Calculated properties

Li4HgN2 in R-3m was studied in HSE06, where its calculated band gap equals 1.22 eV. Within HSE06, KGaTe2 in I4/mcm is found to have a calculated band gap of 1.47 eV.